DFT-PBEsol predicts that R-diniobium pentoxide ((100)-plane biaxial strain: -0.75%) has an electron effective mass m* of 0.56 m_0. When unstrained Nb2O5 (phase not stated) is measured, the electron mass is 3 m_e (density-of-states).
DFT-r2SCAN gives orthorhombic WMoHfN3 (Imm2) (external pressure of 5 GPa) an a-axis length of 2.874 angstrom, a b-axis lattice constant of 3.888 angstrom, a cell length c of 11.78 angstrom, a theoretical density of 12.62 g/cm^3, an avg. NN distance r_NN of 1.994 angstrom and a shortest N–X distance (X in the first shell) of 1.944 angstrom.
rev-vdW-DF2 predicts that Sn2PtS6 (P-3m1) has a heat of formation of -0.50 eV per atom.
evGW0@r²SCAN predicts that rhombohedral ZnSiCl6 (R-3) (in the unit cell of CdSiCl6) has a calculated E_gap of 4.47 eV.
DFT-PBEsol predicts that orthorhombic Hg2Zn6S6TeSe (Imm2) ((001)-plane biaxial strain: +1.6%) has a direction-averaged hole mass m_h (harmonic mean) of 0.230 m_0, an E(ε) − E(0) of 2.319 meV atom⁻¹ and a direction-averaged in-plane stress σ_ip (positive for tension) of 1.101 GPa.
DFT-r2SCAN gives monoclinic ordered NiGe0.5Si0.5 (P21) a cell volume per atom of 12.0 Å^3/atom.
DFT-r2SCAN gives rhombohedral PbNiH6 (R-3m) a cell volume per atom of 9.1 Å^3/atom.
TM gives triclinic Sn4Ge10SiC (P1) ((001)-plane biaxial strain: -1.5%) a calculated E_gap of 0.00 eV.
DFT (LDA) gives AgCuIn (P-6m2) (at 9 GPa) a D(E) averaged from about 0.4 eV below to about 0.4 eV above E_F of 0.213 states/eV per atom.
DFT-PBEsol predicts that rhombohedral CaAlBSnO6 (R3) (remark: doubtful) has a direction-averaged hole mass m_h (harmonic mean) of 1.680 m_0.
WC gives tetragonal GaIn3As3P (P4/mmm) a D(E) averaged from about 0.2 eV below to about 0.2 eV above E_F of 0.523 states/eV per atom.
MACE-MPA-0 (machine-learned potential) gives trigonal GaBN2 (P3m1) (+2% (0001) biaxial strain, out-of-plane dimension fixed) an E(ε) − E(0) of 9.684 meV atom⁻¹ and a direction-averaged in-plane stress σ_ip (positive for tension) of 8.645 GPa.
DFT-PBEsol predicts that tetragonal Sn3Np (P4/mmm) ((100)-plane biaxial strain: +1%) has a cell length c of 4.579 angstrom, a theoretical density of 10.23 g/cm^3, an avg. NN distance r_NN of 3.224 angstrom, a shortest Np–X distance (X in the first shell) of 3.224 angstrom, a longest Np–neighbour distance in the first coordination sphere of 3.257 angstrom and an ε_zz (z normal to the (100) plane) of -0.999 %.
DFT-PBEsol gives cubic NiCr7 (Im-3m) (remark: doubtful) a lowest zone-centre optic mode frequency (negative when imaginary) of 134.1 cm-1.
MACE-MPA-0 (machine-learned potential) predicts that hexagonal Ni3SmB2 (P6/mmm) (remark: doubtful: it relaxed to a cell whose proportions differ from the given one's by over 8%; without LO-TO splitting) has a highest phonon wavenumber at q = 0 (without LO–TO splitting) of 525 cm-1.
PBEsol+DMFT gives triclinic PtNi3La4O10 (P-1) (remark: doubtful: the run may have ended in a false, metastable or unconverged electronic or spin state) a calculated E_gap of 1.12 eV.
DFT-r2SCAN predicts that orthorhombic Ca2GeP2 (Cmc21) has a direction-averaged hole mass m_h (harmonic mean) of 0.268 m_0.
DFT (LDA) gives monoclinic SbBiTe3 (C2/m) (remark: doubtful: it includes the strain energy of another functional's geometry) a heat of formation of -0.13 eV per atom.
DFT (LDA) gives Pb4GeS4Se (R3m) (remark: doubtful: it includes the strain energy of another functional's geometry) a heat of formation of -0.64 eV per atom.
DFT-r2SCAN gives orthorhombic VBa3N3 (Cmcm) a heat of formation of -1.01 eV per atom.
DFT-PBEsol predicts that rhombohedral germanium(II) telluride (shear strain of +4.5% between the [1-100] and [11-20] directions) (remark: doubtful: the gap is so narrow that the bands may be crossed or inverted) has a calculated lowest direct band-gap energy E_dir of 0.602 eV.
DFT-PBEsol gives monoclinic Cd2PdK2Cl8 (C2/m) a lowest zone-centre optic mode frequency (negative when imaginary) of -67.07 cm-1.
DFT-PBEsol predicts that tetragonal ordered Cd0.5Hg0.5Se (P4/mmm) has a D(E) averaged from about 0.4 eV below to about 0.4 eV above E_F of 0.397 states/eV per atom.
AM05 predicts that InSc2Ni (P4/mmm) (remark: doubtful: it includes the strain energy of another functional's geometry) has a heat of formation of -0.48 eV per atom.